Within PBEsol, the cesium vanadium nitride CsVN₂ (Fd3̄m) (uniaxially strained by -1% along [110]) is found to have a strain energy Es of 0.738 meV per atom and a uniaxial stress (tension positive) of -1.253 GPa.

the lanthanum scandium oxide LaSc₃O₆ (R3̄) was studied in MACE-MPA-0 (machine-learned potential), where its elastic stiffness c44 equals 43.15 GPa, its Hill-averaged Poisson ratio equals 0.285, its polycrystalline longitudinal sound velocity equals 6.805 km/s, its aggregate shear-wave velocity VS equals 3.732 km/s and its Debye temperature from elastic constants equals 510.2 K.

CH₃SiNO (Pnma) (pressure: 4 GPa) was studied in r2SCAN+D3(BJ), where its computed energy band gap equals 5.83 eV.

Within r2SCAN+D3(BJ), C₂N₂O₆S₂ (C2/c) (pressure: 3 GPa) (remark: without LO-TO splitting) is found to have a highest-frequency Γ mode without LO–TO splitting of 1731 1/cm.

Within r²SCAN, intermetallic Zr₄Au₄AlGa₃ (P4̄3m) (uniaxial [001] strain of +3%, laterally clamped) is found to have a strong-absorption onset (α = 10 μm⁻¹) of 1.347 eV, a spectral reflectance at 589 nm of 52.70 %, an index of refraction n for 589 nm light of 5.113, an optical constant k at λ = 589 nm of 2.422, an index of refraction n for 193 nm light of 1.479 and an optical constant k at λ = 193 nm of 2.070.

A 2D sheet of americium(III) oxychloride was studied in PBEsol, where its mean NN distance equals 2.529 Å, its distance between the outermost atomic planes equals 5.335 Å, its lattice parameter a equals 3.800 Å and its average Cl-site bond length (13 nearest neighbors) equals 3.413 Å.

Within r²SCAN, the scandium zinc sulfide Sc₆ZnS₂ (P6̄) is found to have an average DOS within approximately ±0.4 eV of the Fermi level of 0.902 states/eV per atom and a total energy with respect to the P6̄2m configuration with 0% unlike-atom pairs of -74.20 meV per atom.

Experimentally, PbO2 (plattnerite, P42/mnm) has a formation enthalpy of -277.4 kJ/mol (298.15 K). lead(IV) oxide (Fm3̄m) was studied in RPA@r2SCAN, where its formation energy from the elements equals -0.84 eV atom⁻¹.

Within LAK, TlNa₂PO₄ (I4̄2m) is found to have a CBM effective mass of 0.67 mₑ.

Within PBEsol, the manganese rhodium tungsten oxide MnRh₂WO₈ (Cmmm) (-1.2% isotropic strain within the (100) plane) is found to have a computed energy band gap of 0.00 eV.

the hafnium tantalum fluoride HfTaF₆ (Fm3̄m) was studied in TPSS (remark: doubtful: a missing or small moment may come from starting with too little spin, or none), where its mean atomic volume equals 17.7 Å³ per atom.

FeCaSrBaSe₆ (P4₂/mmc) was studied in HISS, where its net magnetic moment μ equals 0.10 μB per atom.

Within r2SCAN+rVV10, the zinc gallium aluminum sulfide ZnGaAlS₄ (I4̄) (+2.4% isotropic strain within the (001) plane) is found to have a computed Eg^dir of 3.313 eV.

Within MACE-MPA-0 (machine-learned potential), intermetallic ScTaNi₄Ga₂ (P6̄m2) is found to have a mean atomic volume of 14.1 Å³ per atom.

the iron zinc silicide Fe₂ZnSi (P4/mmm) was studied in PBEsol, where its lowest ω_opt(Γ) (< 0 if imaginary) equals 201.9 1/cm.

Experiment gives unstrained AgInSe2 (chalcopyrite, I-42d) a band gap of 1.24 eV. silver indium diselenide (P4₂/m) (uniaxially strained by -1% along [100]) was studied in HSE06, where its computed Eg^dir equals 3.536 eV, its reciprocal of the direction-averaged inverse hole effective mass equals 1.067 mₑ, its strain energy Es equals -0.126 meV per atom and its uniaxial stress (tension positive) equals -0.090 GPa.